DFT results

crystal; space group; system; method; remark; surface energy γ [J/m2]
AlZnMn2 (110) surface; P4/mmm; 5.8-Å-thick slab; PBE; -; 1.7
Ge3C; R3m; (11-20) surface, 7.3 Å film; PBEsol; doubtful: it includes the strain energy of another functional's geometry; 0.7
InScN2 (110) surface; P4/mmm; 4.6-Å-thick slab; r2SCAN; -; 1.1
niobium phosphide (11-20) surface; P-6m2; 8.3-Å-thick slab; PBEsol; doubtful: it includes the strain energy of another functional's geometry; 2.6
Si2N2O; Cmc21; (110) surface, 14.2 Å film; r2SCAN; -; 2.1
PdTiSi2 (110) surface; Pmc21; 8.8-Å-thick slab; PBE; doubtful: it includes the strain energy of another functional's geometry; 1.0
AlIn4P2As3 (100) surface; C2; 4.7-Å-thick slab; SCAN; doubtful: it includes the strain energy of another functional's geometry; 1.0
In3Ni2 (0001) surface; P-3m1; 15.8-Å-thick slab; MACE-MPA-0 (machine-learned potential); -; 0.9
fcc nickel hydride (001) surface; -; 9.3-Å-thick slab; WC; doubtful: it includes the strain energy of another functional's geometry; 1.6
M'-YTaO4; P2/c; (010) surface, 5.5 Å film; MACE-MPA-0+D3(BJ) (machine-learned potential); -; 0.8
FeB-type hafnium monosilicide (100) surface; -; 10.2-Å-thick slab; rVV10; doubtful: it includes the strain energy of another functional's geometry; 2.6
AlSc3N4 (11-20) surface; R-3m; 4.7-Å-thick slab; PET-OMat-S+D3(BJ) (machine-learned potential); -; 3.4
CaAg2P2; I4/mmm; (100) surface, 6.3 Å film; SevenNet-l3i5 (machine-learned potential); -; 0.6
Ru2Mg3 (001) surface; P4132; 6.9-Å-thick slab; PBEsol; -; 1.6
Cs2TeCl6; Fm-3m; (111) surface, 17.4 Å film; PBE; doubtful: it includes the strain energy of another functional's geometry; 0.0
AlNb (11-20) surface; P-6m2; 8.8-Å-thick slab; PET-OMat-S (machine-learned potential); -; 1.7